Within DFT-r2SCAN, NiSn4 (I4/mmm) (-1.2% biaxial strain in the (001) plane) is found to have a density of states within about 0.2 eV of the Fermi energy of 0.440 states/eV per atom and an average in-plane normal stress (+ tensile, − compressive) of -2.061 GPa.